We ran r2SCAN on Ce-substituted Pca2₁ ZrO<sub>2</sub>, 25% of cation sites (stress-free, one quasi-random Zr24Ce8O64 cell) (remark: not checked against measurements; the polar phase is strongly distorted) and found that its calculated bandgap (counting any defect levels) is 2.21 eV.

We ran rev-vdW-DF2 on a 3-layer MoS<sub>2</sub> slab with the stacking sequence AbA-CaC-AbA (sites lettered from the bottom, anions in capitals) (remark: not checked against measurements) and found that its calculated bandgap is 1.07 eV.

We ran HSE06 on r2SCAN+rVV10 geometries on wurtzite-type Al<sub>0.75</sub>Sc<sub>0.25</sub>N with lutetium substituted on 4.17% of the cation sites (stress-free, one quasi-random Al34Sc12Lu2N48 cell, uniform polarization reversal through the layered hexagonal structure) and found that its calculated bandgap (at the transition state) is 3.03 eV.

When h-BN-like GaN with 16.7% Sc substitution on the cation sublattice, layers constrained to be planar (clamped to the wurtzite phase's (0001) plane at -3% biaxial strain, one quasi-random Ga40Sc8N48 cell) is calculated with HSE06 on r2SCAN+rVV10 geometries (remark: this method missed its lab check), the calculated bandgap (counting any defect levels) is 2.72 eV.

When the 180° domain wall on (010) in polar orthorhombic (Pca21) Hf<sub>0.5</sub>Zr<sub>0.5</sub>O<sub>2</sub> (with the tetragonal pattern reversed and the polar layers shifted by half a cell, cations ordered in planes that alternate along c, at -1% biaxial strain across the polar axis) is calculated with HSE06 on r2SCAN+rVV10 geometries (remark: not checked against measurements), the calculated bandgap (of a single domain, on the supercell's k-mesh) is 5.64 eV, the calculated bandgap (with the walls, on the supercell's k-mesh) is 5.29 eV, the valence band edge relative to the single-domain value is 0.21 eV and the conduction-band edge shift relative to a single domain is -0.14 eV.

We ran HSE06 on wurtzite-type Al<sub>0.67</sub>Sc<sub>0.33</sub>N with lutetium substituted on 2.08% of the cation sites (stress-free, one quasi-random Al31Sc16LuN48 cell) (remark: this method missed its lab check) and found that its calculated bandgap (counting any defect levels) is 4.61 eV.

When the tetragonal (P42/nmc) phase of HfO<sub>2</sub> doped with Ca on 6.25% of cation sites, with 3.12% of the O sites vacant for charge compensation (clamped to the polar phase's (111) plane at 0% biaxial strain, in its own lowest orientation, one quasi-random Hf30Ca2O62 cell) is calculated with LDA (remark: not checked against measurements; the tetragonal cell is distorted, and is tetragonal only on average), the calculated bandgap (counting any defect levels) is 4.10 eV.

We ran HSE06 on Gd,Sc-codoped t-HfO<sub>2</sub> (P42/nmc) with 3.12% Gd and 3.12% Sc on the cation sublattice and 1.56% of O sites vacant for charge compensation (stress-free, one quasi-random Hf30GdScO63 cell) (remark: not checked against measurements; the tetragonal cell is distorted, and is tetragonal only on average; 4f levels left out) and found that its calculated bandgap (counting any defect levels) is 5.95 eV.

We ran HSE06 on r2SCAN+rVV10 geometries on wurtzite ZnO with Li on 4.17% of the cation sites and In on 4.17% of the cation sites (stress-free, one quasi-random Zn44Li2In2O48 cell) (remark: this method missed its lab check) and found that its calculated bandgap (counting any defect levels) is 2.40 eV.

When the 180° domain wall on (11-20) in wurtzite ZnO (the armchair inversion boundary, at -3% biaxial strain across the polar axis) is calculated with HSE06 on r2SCAN+rVV10 geometries (remark: not checked against measurements; small changes of the gap are unreliable), the calculated bandgap (of a single domain, on the supercell's k-mesh) is 2.50 eV, the calculated bandgap (with the walls, on the supercell's k-mesh) is 2.52 eV, the valence band edge relative to the single-domain value is 0.04 eV and the conduction-band edge shift relative to a single domain is 0.06 eV.

When Ce-substituted Pca2₁ ZrO<sub>2</sub>, 6.25% of cation sites (clamped to the polar phase's (001) plane at -3% biaxial strain, in its own lowest orientation, one quasi-random Zr30Ce2O64 cell) is calculated with HSE06 on r2SCAN+rVV10 geometries (remark: not checked against measurements), the calculated bandgap (counting any defect levels) is 4.13 eV.

When polar orthorhombic ZrO<sub>2</sub> (space group 29) with cation-site Sr at 3.12% and compensating O vacancies on 1.56% of the O sublattice ((001) film at +1% biaxial strain, one quasi-random Zr31SrO63 cell, uniform polarization reversal with oxygen crossing the cation planes, through Pbcm) is calculated with HSE06 on r2SCAN+rVV10 geometries, the calculated bandgap (at the transition state) is 4.67 eV.

We ran HSE06 on r2SCAN+rVV10 geometries on monoclinic (P21/c) HfO<sub>2</sub> with Y on 6.25% and Ti on 3.12% of cation sites and compensating vacancies on 1.56% of O sites (stress-free, one quasi-random Hf29Y2TiO63 cell) (remark: not checked against measurements) and found that its calculated bandgap (counting any defect levels) is 4.29 eV.

When tetragonal (P42/nmc) ZrO2 with Al on 6.25% of the cation sites and compensating vacancies on 1.56% of the O sites (clamped to the polar phase's (001) plane at -1% biaxial strain, in its own lowest orientation, one quasi-random Zr30Al2O63 cell) is calculated with HSE06 on r2SCAN+rVV10 geometries (remark: not checked against measurements), the calculated bandgap (counting any defect levels) is 5.44 eV.

When Ruddlesden-Popper Sr5Ti4O13 ((001) film at +1% biaxial strain, space group Cmc21) is calculated with DD-PBE0 on r2SCAN+rVV10 geometries (remark: not checked against measurements; its symmetry isn't settled), the calculated bandgap is 3.42 eV.

We ran LDA on Al/Ta co-substituted Pca2₁ HfO<sub>2</sub> (Al on 3.12% of cation sites, Ta on 3.12% of cation sites) (stress-free, one quasi-random Hf30AlTaO64 cell) (remark: not checked against measurements) and found that its calculated bandgap (counting any defect levels) is 3.64 eV.

When the perovskite modification of BaZrO<sub>3</sub> ((001) film at -3% biaxial strain, space group I4/mcm) is calculated with DD-PBE0 on r2SCAN+rVV10 geometries (remark: not checked against measurements), the calculated bandgap is 5.19 eV.

When polar orthorhombic Hf<sub>0.5</sub>Zr<sub>0.5</sub>O<sub>2</sub> (space group 29) with cation-site Ba at 3.12% and compensating O vacancies on 1.56% of the O sublattice ((111) film at +1% biaxial strain, one quasi-random Zr16Hf15BaO63 cell) is calculated with HSE06 on r2SCAN+rVV10 geometries (remark: not checked against measurements), the calculated bandgap (counting any defect levels) is 5.39 eV.

When monoclinic (P21/c) Hf0.5Zr0.5O2 with Ni on 6.25% of the cation sites and compensating vacancies on 3.12% of the O sites (stress-free, one quasi-random Hf15Zr15Ni2O62 cell) is calculated with LDA (remark: not checked against measurements), the calculated bandgap (counting any defect levels) is 0.39 eV.

When Mg-doped wurtzite Al<sub>0.67</sub>Sc<sub>0.33</sub>N with 6.25% cation substitution and compensating N vacancies on 2.08% of N sites (stress-free, one quasi-random Al29Sc16Mg3N47 cell, uniform polarization reversal through the layered hexagonal structure) is calculated with HSE06 on r2SCAN+rVV10 geometries, the calculated bandgap (at the transition state) is 1.24 eV.

When Gd-doped m-HfO<sub>2</sub> (P21/c), 6.25 cat% Gd, with 1.56% compensating O vacancies (clamped to the polar phase's (111) plane at 0% biaxial strain, in its own lowest orientation, one quasi-random Hf30Gd2O63 cell) is calculated with HSE06 on r2SCAN+rVV10 geometries (remark: not checked against measurements; the monoclinic phase is strongly distorted; 4f levels left out), the calculated bandgap (counting any defect levels) is 5.58 eV.

We ran LDA on Sc-doped m-HfO<sub>2</sub> (P21/c), 6.25 cat% Sc, with 1.56% compensating O vacancies (clamped to the polar phase's (111) plane at -1% biaxial strain, in its own lowest orientation, one quasi-random Hf30Sc2O63 cell) (remark: not checked against measurements; the monoclinic phase is strongly distorted) and found that its calculated bandgap (counting any defect levels) is 3.75 eV.

When polar orthorhombic HfO<sub>2</sub> (space group 29) with cation-site Pr at 6.25% and compensating O vacancies on 1.56% of the O sublattice (stress-free, one quasi-random Hf30Pr2O63 cell) is calculated with HSE06 (remark: not checked against measurements; 4f levels left out), the calculated bandgap (counting any defect levels) is 5.01 eV.

We ran r2SCAN+rVV10 on rutile TiO2 with 1 Be for Ti and 1 O vacancy in 16 formula units (lowest arrangement found, stress-free, space group P1) (remark: not checked against measurements; the rutile cell is partly reconstructed; the rutile cell can't hold a distortion that may lower it) and found that its calculated bandgap is 2.40 eV.

We ran rev-vdW-DF2 on alpha-B<sub>6</sub>O (remark: on a k-mesh that can miss the band edges) and found that its calculated bandgap is 2.15 eV.

When Sn-doped monoclinic HfO<sub>2</sub> (P21/c) with 3.12% of cation sites doped and uncompensated O vacancies on 1.56% of O sites (stress-free, one quasi-random Hf31SnO63 cell) is calculated with PBEsol (remark: not checked against measurements), the calculated bandgap (counting any defect levels) is 2.58 eV.

We ran r2SCAN on Ca-doped zinc-blende ZnO (50% of cations replaced) (stress-free, one quasi-random Zn24Ca24O48 cell) (remark: the same calculation in HSE06 missed its lab check) and found that its calculated bandgap (counting any defect levels) is 2.43 eV.

When the noncentrosymmetric orthorhombic Pca2₁ polymorph of HfO<sub>2</sub> ((011) film at +1% biaxial strain, lowest unconstrained path found for polarization reversal in 32 formula units) is calculated with HSE06 on r2SCAN+rVV10 geometries (remark: the saddle is unconfirmed), the calculated bandgap (at the transition state) is 6.22 eV.

We ran PBEsol on h-BN-like Al<sub>0.67</sub>Sc<sub>0.33</sub>N with 12.5% Gd substitution on the cation sublattice, layers constrained to be planar (stress-free, one quasi-random Al26Sc16Gd6N48 cell) (remark: the same calculation in HSE06 missed its lab check; 4f levels left out) and found that its calculated bandgap (counting any defect levels) is 1.00 eV.

When Be-substituted rocksalt MgO (1 Be_Mg per 16-f.u. cell) ((111) film clamped to the lattice of NbN, space group Cm) is calculated with HSE06 on r2SCAN+rVV10 geometries (remark: not checked against measurements), the calculated bandgap is 5.34 eV.

We ran HSE06 on r2SCAN+rVV10 geometries on wurtzite AlN with 16.7% Ca and 16.7% Hf on the cation sublattice (stress-free, one quasi-random Al32Ca8Hf8N48 cell, lowest unconstrained path found for polarization reversal in 48 formula units) and found that its calculated bandgap (at the transition state) is 2.86 eV.

When anatase TiO2 with 2 Sc for Ti and 2 Ta for Ti in 8 formula units (lowest arrangement found, stress-free, space group P-1) is calculated with DD-PBE0 on r2SCAN+rVV10 geometries (remark: not checked against measurements), the calculated bandgap is 3.86 eV.